Formula & System & Functional & Remark & Vertical ionization energy [eV] \\
\hline
gaseous CuCl(NH2) & name: amidochlorocopper & PBE0-D3(BJ)//ωB97X-D3(BJ) & not checked against measurements; lacks the spin-orbit correction & 9.77 \\